First-principles data

We ran HSE06 on Al substituting for Ge (Al$_{\mathrm{Ge}}$) in ordered BeGeAs$_{1.5}$P$_{0.5}$ in C2 and found that its (0/-1) level relative to the valence band maximum is 0.04 eV and its (0/-1) level's depth below the conduction band minimum is 1.29 eV.